Simulation summary

When zinc on the aluminum site (site 2 of 2) in defect chalcopyrite Al2HgS4 (substitution level 1/16) is calculated with optPBE-vdW (remark: doubtful: it includes the strain energy of another functional's geometry), the substitution energy E_sub is 2.76 eV. When B substituting for Al (site 1 of 3) in In3Ga2Al3As8 [Cm] (1 in 9) is calculated with PET-OMat-S+D3(BJ) (machine-learned potential), the substitution energy E_sub is 1.65 eV. When gallium on the indium site in rhombohedral In3MgPd3 [R-3m] (substitution level 1/12) is calculated with PET-OMat-S (machine-learned potential), the substitution energy E_sub is -0.02 eV. We ran DFT-LDA on Cd substituting for Tl (6-fold site) in Nb2Tl5S4Cl9 [Immm] (1 in 10) (remark: doubtful: it includes the strain energy of another functional's geometry) and found that its substitution energy E_sub is 0.82 eV. When chromium on the copper site (2-fold site) in paramelaconite (Cu4O3) (substitution level 1/16) is calculated with r²SCAN, the substitution energy E_sub is -0.26 eV. When silicon on the gallium site in orthorhombic Al2GaN4Sc [Cmmm] (substitution level 1/4) is calculated with mBEEF (remark: doubtful: it includes the strain energy of another functional's geometry), the substitution energy E_sub is 0.07 eV. We ran rVV10 on silver on the molybdenum site in molybdenum trioxide-II (substitution level 1/8) and found that its substitution energy E_sub is 12.36 eV. When silicon on the antimony site in monoclinic Al2AsSb [C2/m] (substitution level 1/18) is calculated with PET-OMat-S (machine-learned potential), the substitution energy E_sub is 0.59 eV. We ran HSE on titanium on the aluminum site (site 2 of 3) in monoclinic Al3Ga3In2P8 [Pm] (substitution level 1/6) (remark: doubtful: it includes the strain energy of another functional's geometry) and found that its substitution energy E_sub is 0.54 eV. We ran PET-MAD-S 1.6 (machine-learned potential) on germanium on the gallium site in orthorhombic Ag4AuGa [Amm2] (substitution level 1/6) and found that its substitution energy E_sub is 0.53 eV. When phosphorus on the silicon site in tetragonal CGeSi [I-4m2] (substitution level 1/10) is calculated with r²SCAN, the substitution energy E_sub is 1.09 eV. We ran PET-MAD-S 1.6 (machine-learned potential) on bismuth on the germanium site in tetragonal GeSi7 [P-4m2] (substitution level 1/4) and found that its substitution energy E_sub is 1.53 eV.